Computed values

At the HSE06 hybrid DFT level, a Mo_Al center in α-alumina (charge +2, spin 1/2, about C1 symmetry, nucleus: Mo with 6 O at 1.81 to 2.02 Å, part of the defect and with the most spin) (remark: transition-metal guests' couplings missed their lab check; the orbital term is left out, and may be large) shows a ⁹⁵Mo Fermi contact coupling of 89.6 MHz and a molybdenum-95 axial hyperfine coupling b (A∥ = a + 2b) of 36.2 MHz. At the r2SCAN molecular dynamics level, the recoil ejection of O from the surface of bare anatase TiO2(101) (highest-lying O (2 O-Ti bonds to the surface) kicked 25° from the outward normal at a random open azimuth, 1.16 nm² in-plane cell, 0 K) (remark: not checked against measurements) shows a recoil energy threshold of 9.28 eV and a ratio of the threshold recoil energy Tth to the fixed-atom removal energy E_rem of 1.09. At the r2SCAN meta-GGA level, an In atom (bonded to 6 O; 3.12 Å from the defect) at an O vacancy holding two H (charge 0; as two H on metals; the missing O was bonded to 1 In and 2 Ga; nearest metals In at 1.9 Å, Ga at 2.0 Å, Ga at 2.5 Å, Ga at 3.2 Å and Ga at 3.6 Å) in a-InGaZnO (In:Ga:Zn = 2:3:1) (remark: not checked against measurements; a learned potential made the glass; includes a lasting rearrangement of the glass; with the core hole its sign may differ) shows an initial-state In 1s binding energy relative to the average for indium in the defect-free film of 0.08 eV and an initial-state In 1s core-level binding energy shift relative to the same atom in the defect-free structure of 0.34 eV. According to r2SCAN+rVV10, the band of the symmetric C-H stretch of CH3 bonded to C (the higher in wavenumber of 2 such; one mode per cell) at the reacting site before the step ZnEt* → Zn* + Et* (earlier: ZnEt2 dissociates at its bond to Et) on Ir(111) with no preadsorbed species (computational cell 1.0 nm² in area) (remark: such values missed their lab check in r2SCAN+rVV10; noisy force constants) has a vibrational frequency in the harmonic approximation of 2985 cm-1, a Morse-corrected vibrational frequency of 2854 cm-1 and a harmonic band position after H → D exchange of 2145 cm-1. At the r2SCAN ΔSCF on HSE06 geometries level, an O atom (bonded to 1 Si at 1.62 Å and 2 In at 2.04 to 2.36 Å; 3.1 Å from the defect's centre; 0.5 Å into the amorphous InGaZnO4 from the interface) at an O vacancy with added 2 H (charge +2; 1.1 Å into the amorphous SiO2 from the interface) in a stack of bilayer model 2 of a-SiO2 on top of a-InGaZnO4 (remark: atoms' shifts narrowly missed their lab check; one small model of the interface) shows a ΔEB(O 1s) referenced to the average line position inside the a-InGaZnO4 layer without the defect of 1.84 eV. According to r2SCAN+rVV10//rev-vdW-DF2, N adatom on Pt(111) (remark: the same calculation in rev-vdW-DF2 missed its lab check) has an E_form using NH3 gas and H2 gas as references of 0.96 eV. At the r2SCAN meta-GGA level, B_Si–V_N in β-silicon nitride (P63/m) (N site in a shell of 3 Si, mean radius 1.73 Å, charge states +2 and +1 with net moments of 0 μB and 1 μB respectively) (remark: one charge is never the lowest (negative U); such energies were too low in their lab check) shows a vertical emission energy for radiative capture of an electron by the defect in charge state +2 of 1.95 eV and a vertical excitation energy from the VBM to the defect level, initial charge state +2 of 3.04 eV. At the PBEsol ΔSCF on r2SCAN+rVV10 geometries level, an N atom (in C10H24N3W; bonded to C and W, and to Mo of the surface) of reacted W(NtBu)2(NMe2)2 (split into C10H24N3W (on Mo) and C2H6N (on Mo)) on bare (110)-oriented molybdenum surface (areal coverage of 0.65 per square nanometer) (remark: its lab check passed, but had no case like this; other products may be lower) shows a N 1s binding energy (referenced to the Fermi level, calibrated to one measured line) of 397.53 eV. According to r2SCAN+rVV10, one Ne atom in amorphous SiOCN with 11% H (modelled as Si40O40N18C10H14) (at one cell's bottleneck, in a ring of 8 Si, 2 C, 1 N and 5 O atoms, centred 2.07 Å from the nearest atom of the undisturbed glass, closest contact Ne to H 2.28 Å, at the transition state) (remark: the glass is a bond-switching model) has a Bader charge on Ne of -0.04 e, a largest atomic displacement u_max (glass atoms only) of 0.95 Å and a strain energy stored in the glass of 0.19 eV. At the r2SCAN+rVV10//rev-vdW-DF2 level, SiCl4 adsorbed on Si-terminated NiSi2(111) precovered with 5.2 Cl per nm² (slab area 1.15 × 10⁻¹⁴ cm² per cell) (remark: the same calculation in rev-vdW-DF2 missed its lab check on clean surfaces) shows an E_ads (negative if bound) of -0.51 eV and a shift in adsorption energy vs. the clean surface (positive if weaker) of -0.09 eV. At the HSE06 on r2SCAN geometries level, an O atom (bonded to 1 In and 3 Zn; 3.31 Å from the defect) at interstitial H (charge +1; as a hydroxyl; nearest metals Zn at 2.2 Å, In at 2.5 Å, In at 2.7 Å, Zn at 2.8 Å and Zn at 2.9 Å) in amorphous In-Zn-O with In:Zn = 1:2 (remark: such values missed their lab check; a learned potential made the glass) shows a ¹⁷O NMR quadrupolar coupling parameter C_Q of -1.58 MHz. According to binary-encounter-Bethe (BEB) theory on G0W0 levels//ωB97X-D3(BJ), gaseous GaH3(SMe2) (name: (dimethyl sulfide)trihydridogallium) (remark: not checked against measurements) has a total ionization cross section at an incident electron energy of 12 eV of 0.824 Å², a total ionization cross section at an incident electron energy of 15 eV of 2.44 Å², a total ionization cross section at an incident electron energy of 20 eV of 5.79 Å², a total ionization cross section at an incident electron energy of 30 eV of 10.4 Å², a total ionization cross section at an incident electron energy of 50 eV of 14.0 Å² and a total ionization cross section at an incident electron energy of 70 eV of 14.5 Å². At the BEEF-vdW on rev-vdW-DF2 geometries level, an ordered monolayer of the amine C12H27N (R-NH2 → RNH2*, R = dodecyl) on bare CoSi2(111), ending in a Si-Co-Si trilayer (packing density 5.47 molecules/nm², 2 per supercell) (remark: not checked against measurements) shows a substrate workfunction (WF) before SAM deposition of 5.36 eV. At the LDA on r2SCAN+rVV10 geometries level, a freestanding (001)-oriented monoclinic Hf0.5Zr0.5O2 (P21/c) thin film with a thickness of 2 cation layers (hafnium planes alternating with zirconium planes, each surface having 2 oxygen atom(s) per 27 Å² cell replaced with 2 fluorine atoms apiece) (remark: not checked against measurements; the bare film is only metastable) shows a reaction energy ΔEr of the pristine film with HF, releasing H2O, per O replaced by 2 F (negative if favourable) of -2.584 eV. At the r2SCAN meta-GGA level, an O atom (bonded to 3 Ga; to 3 Ga and 1 Zn without the defect; 3.59 Å from the defect) at an O vacancy with two H 2.2 and 4.7 Å away (charge +2; as one H on metal and a hydroxyl; the missing O was bonded to 2 In, 1 Ga and 1 Zn; the metals nearest to the vacant site are Zn at 2.0 Å, Ga at 2.1 Å, In at 2.5 Å, In at 2.9 Å and Ga at 3.2 Å) in amorphous In-Ga-Zn oxide (In:Ga:Zn = 1:2:1) (remark: such values missed their lab check; a learned potential made the glass) shows a ¹⁷O NMR quadrupolar coupling parameter C_Q of 3.78 MHz and an asymmetry parameter of the nuclear quadrupole interaction of 0.67. At the r2SCAN meta-GGA level, F at the Ir/TaN coincidence phase boundary, (111) plane of Ir against the N-terminated (0001) plane of WC-type TaN (area per solute 1.02 nm², supercell with 16:13 surface cells, rotation angle 13.9°, in-plane strains in TaN of 2.7% and 2.7%) (remark: not checked against measurements; an idealized interface, with no sites tried inside the TaN) shows an E_seg at the most favorable segregation site, relative to a substitutional site in bulk Ir (negative if bound) of -3.33 eV. At the r2SCAN ΔSCF on r2SCAN+rVV10 geometries level, a C atom (in C4F5; bonded to 2 C and F; C-C 1.35 to 1.43 Å, C-F 1.37 Å) of reacted hexafluorobutadiene (split into F (on Hf) and C4F5 (on O)) on hydroxylated monoclinic HfO2(-111), with 2.3 terminal OH, 2.3 bridging OH and 2.3 H2O per nm² (coverage 0.76 per nm²) (remark: not checked against measurements; other products may be lower) shows a ΔEB(C 1s) relative to C(2 C, F) in gaseous C4F6 of -2.76 eV, an initial-state part of the C 1s shift (relative to C bonded to 2 C and F in gaseous C4F6) of -1.34 eV and a final-state (screening) part of the C 1s shift (relative to C bonded to 2 C and F in gaseous C4F6) of -1.42 eV. According to HSE06-D3(BJ) on r2SCAN+rVV10 geometries, one N2 molecule on suspended single-layer hexagonal BN with a 10-atom vacancy of two fused hexagonal rings, each of the 8 rim atoms bearing one H (relaxed defect not equivalent on both faces, the upper face chosen by convention) (remark: r2SCAN+rVV10 missed its lab check on the few such cases measured) has an adsorption energy (in its physisorption well on the upper side on the way in, negative if bound) of -0.113 eV. At the DD-PBE0 on HSE06 geometries level, a Ni_Zr center in baddeleyite (zirconia) (charge +1, spin 1/2, about C1 symmetry, nucleus: Zr with 7 O at 2.04 to 2.26 Å, 4.23 Å from the atom with the most spin) (remark: not checked against measurements; a lower, rearranged state exists) shows a quadrupolar coupling constant of ⁹¹Zr of -30.1 MHz. According to r2SCAN+rVV10, the etch step (*Ge)SiH(OH)2 + HCl(g) → *GeH + SiHCl(OH)2(g) (HCl breaking the last Si-Ge back bond) on Ge(111):H (1 H per top Ge) (simulation box with 1.25 nm² in-plane area) (remark: its k-points omit Γ, so the gap may be too wide) has a theoretical initial thin-slab band gap including surface states of 1.48 eV, a theoretical thin-slab bandgap (transition state, surface states included) of 1.49 eV and a theoretical electronic gap of the thin product slab (surface states included, no gas-phase products present) of 1.49 eV. According to r2SCAN meta-GGA, H interstitial in amorphous In-Ga-Zn-O (In:Ga:Zn = 10:1:1) (EF at CBM, ½H2 as reference state, 177-atom structure no. 2) (remark: a learned potential made the glass; the activation energy is too high, to judge by measurements) has a ΔEf(min) + ΔEm(long-range) for charge state +1 of -0.49 eV. At the r2SCAN+rVV10 level, the reaction Sb(CH3)3(g) → Sb(CH3)2* + CH3* (dissociative adsorption) at the two atoms of one dimer (bare Si and bare Si) on Si(001) 2x1 (rest of the surface covered with H) (simulation box cross-sectional area: 2.36 nm2) (remark: its k-points omit Γ, so the gap may be too wide) shows a highest occupied level of the slab relative to the vacuum level before the reaction of -5.15 eV and a pre-reaction slab LUMO (vs. vacuum) of -3.98 eV. According to r2SCAN meta-GGA, vacant O site near the boundary between Al2O3 and Al0.25Ga0.75N(0001) (1.1 Å into the amorphous Al2O3 from interface 1, the Ga face, (0001), of Al0.25Ga0.75N against Al2O3, total charge 0, reaction: the O vacancy + H2 → 2 H on its cations) (remark: one path at one site in one model; a doubtful saddle; no saddle lies above both ends; not checked against measurements) has an ETS − EFS of 2.17 eV. At the r2SCAN+rVV10 level, a shorted parallel-plate capacitor made of (0001)-oriented WZ Ga0.67Sc0.33N and (001)-oriented, iridium-terminated IrAl electrodes (8 cation monolayers, alloy ordered with zigzag chains of the minor cation, misfit taken up by straining the CsCl-type IrAl, atomically abrupt interfaces, no domain walls) (remark: not checked against measurements) shows a normal component of the zero-field polarization for the geometry of the film's central layers, measured from the centrosymmetric layered hexagonal structure of 114.0 μC/cm2, a mid-film electric displacement of 113.4 μC/cm2, an out-of-plane strain at the film center relative to bulk with the same in-plane lattice parameters of -0.2 % and a mean out-of-plane polar cation–anion off-centring in the bulk material of 0.58 Å.